Calculated properties

Within DFT (PBEsol), the band of the umbrella of CH3 bonded to N (mixed with the antisymmetric deformation of CH3 bonded to Mo and Si; 2 modes per cell) at the reacting site after the step SiMe3(NMe2) → SiMe3* + NMe2* on adsorbate-free Mo(110) (1.1 nm² cell) (remark: such values missed their lab check in r2SCAN+rVV10; the product may have lower forms) is found to have an intensity-weighted centroid of the harmonic frequencies of 1375 cm^-1.
the reaction cyclo[C(CH3)(NCH3)N(CH3)SiH2]* → SiH2N(C(CH3)(NCH3))(CH3)* on Ni/Si-terminated NiSi(010) (axes b < a < c) was studied in rev-vdW-DF2 (remark: not checked against measurements; a bond is so stretched that an adsorbate may be little more than its pieces), where its energy of reaction with all species adsorbed separately equals -0.90 eV.